Simulation summary

HCl-treated Si(111) (starting termination of one H per top Si, uptake of 0.9 HCl per nm²), recoil ejection of SiCl from the surface, 1.15 nm² cell, 0 K, initial velocity along the outward normal given to the whole SiCl unit, which is anchored by 3 Si-Si bonds and whose Si sits 2.24 Å below the top atom by r²SCAN -> mean length of its Si-Si bonds to the surface (before the kick) 2.34 Å, Si-Cl bond length within the group (before the kick) 2.09 Å, initial net Bader charge of the group -0.16 e